monoclinic Al2In2PAs3 (C2/m), +3.6% biaxial strain in the (001) plane, other dimensions held; DFT-PBEsol; average nearest-neighbor distance 2.674 Å; shortest As nearest-neighbour distance 2.699 Å; longest As–neighbour distance in the first coordination sphere 2.983 Å
Al2PSb (Pmc21), +2.4% uniaxial strain along [001], other dimensions held; DFT-r2SCAN; average nearest-neighbor distance 2.468 Å; shortest P nearest-neighbour distance 2.397 Å; longest P–neighbour distance in the first coordination sphere 2.437 Å